monoclinic ZrO$_2$ [P2$_1$/c], Er$_{Zr}$ / hybrid DFT (HSE06) (remark: this charge state isn't settled) / d$_{min}$(Er–O), q = +2: 2.13 Å / distance of the Er atom from the lattice site, charge +2: 0.26 Å / d$_{min}$(Er–O), q = +1: 2.17 Å / distance of the Er atom from the lattice site, charge +1: 0.19 Å / d$_{min}$(Er–O), q = -1: 2.18 Å / distance of the Er atom from the lattice site, charge -1: 0.04 Å